Computed values

crystal; symmetry; system; functional; result
PrNi5; P6/mmm; (10-10) surface; learned potential, on a structure that it relaxed and DFT didn't; "carbon adsorption energy predicted by a machine-learning interatomic potential on a structure optimised by the potential rather than by DFT 1.43 eV; oxygen adsorption energy predicted by a machine-learning interatomic potential on a structure optimised by the potential rather than by DFT -1.90 eV; E_ads(C) − E_ads(O) from an MLIP (MLIP-relaxed structure, no DFT relaxation) 3.33 eV"
ScCu4Al; F-43m; (1 1 1) surface; learned potential, on a structure that it relaxed and DFT didn't; carbon adsorption energy predicted by a machine-learning interatomic potential on a structure optimised by the potential rather than by DFT 2.02 eV
Ni2RhSb2Te2; P-3m1; (0001) surface, slab: large; learned potential, on a structure that it relaxed and DFT didn't; "carbon adsorption energy predicted by a machine-learning interatomic potential on a structure optimised by the potential rather than by DFT 5.13 eV; MLIP adsorption energy of CH3 at the MLIP-relaxed geometry, without DFT relaxation 1.21 eV; MLIP adsorption energy of C relative to that of CH3 (MLIP-relaxed structure, no DFT relaxation) 3.93 eV"
SrNi2Ge2; I4/mmm; (1 0 3) surface; learned potential, on a structure that it relaxed and DFT didn't; "carbon adsorption energy predicted by a machine-learning interatomic potential on a structure optimised by the potential rather than by DFT 2.84 eV; MLIP adsorption energy of CH3 at the MLIP-relaxed geometry, without DFT relaxation 0.63 eV; MLIP adsorption energy of C relative to that of CH3 (MLIP-relaxed structure, no DFT relaxation) 2.21 eV"
Heusler ScPd2Sn; -; (1 1 0) surface, slab: large; learned potential, on a structure that it relaxed and DFT didn't; "carbon adsorption energy predicted by a machine-learning interatomic potential on a structure optimised by the potential rather than by DFT 2.65 eV; MLIP adsorption energy of CH3 at the MLIP-relaxed geometry, without DFT relaxation 0.55 eV; MLIP adsorption energy of C relative to that of CH3 (MLIP-relaxed structure, no DFT relaxation) 2.10 eV"
Fe5Si3; P63/mcm; (0001) surface; learned potential, on a structure that it relaxed and DFT didn't; "carbon adsorption energy predicted by a machine-learning interatomic potential on a structure optimised by the potential rather than by DFT 2.34 eV; oxygen adsorption energy predicted by a machine-learning interatomic potential on a structure optimised by the potential rather than by DFT -0.58 eV; E_ads(C) − E_ads(O) from an MLIP (MLIP-relaxed structure, no DFT relaxation) 2.92 eV"